Simulation summary

With MS2, we obtain for NaLiAu2Se2 in P4mm (remark: doubtful: it includes the strain energy of another functional's geometry) an enthalpy of formation of -0.4 eV atom⁻¹.

With PET-OMat-S (machine-learned potential), we obtain for Co2Ni2GeSi3 in Pm an enthalpy of formation of -0.4 eV atom⁻¹.